Calculated properties

Calculations on BaB₆ (Pm3̄m) (+3% biaxial strain parallel to (111), zero out-of-plane strain) with AM05 (remark: without LO-TO splitting) yield a maximum zone-center phonon frequency (no LO-TO splitting) of 1044 cm-1.

Calculations on HfZrSr₂O₆ (P4/mmm) with PBE (remark: without LO-TO splitting) yield a maximum zone-center phonon frequency (no LO-TO splitting) of 806 cm-1.